{"compound": "Si: the Si(001) surface with 1 B, 1 C, 1 Si and 1 H added, structure 519ca9", "method": "PBEsol", "energy referenced to the starting point [eV]": -1.65}
{"compound": "GaN: GaN with 1 C, 1 Si and 2 H added, and 1 Ga removed, in charge state +2, structure fa6757", "method": "r2SCAN", "energy referenced to the starting point [eV]": -0.20}
{"compound": "SiC: 4H-SiC with 3 H added and 1 Si removed, in charge state +1, structure d26e47", "method": "PBEsol", "energy referenced to the starting point [eV]": -9.32}
{"compound": "MoTe2: monolayer MoTe2 with 1 N, 1 O and 1 H added, and 1 Mo removed, structure 1a2d4e", "method": "r2SCAN", "energy referenced to the starting point [eV]": 0.51}
{"compound": "Ru: the Ru(0001) surface with 3 N and 3 H added, and 1 Ru removed, structure c7ea86", "method": "PBEsol", "energy referenced to the starting point [eV]": -0.26}
{"compound": "MgO: MgO with 2 B and 1 H added, and 2 Mg removed, in charge state +1, structure 1cae0a", "method": "PBEsol", "energy referenced to the starting point [eV]": -1.80}
{"compound": "HfO2: monoclinic HfO2 with 1 O and 1 H added, in charge state +1, structure 89bf3c", "method": "r2SCAN", "energy referenced to the starting point [eV]": -0.44}
{"compound": "MoS2: monolayer MoS2 with 1 Cl, 1 N and 1 H added, and 1 S removed, structure 6eef51", "method": "PBEsol", "energy referenced to the starting point [eV]": -5.61}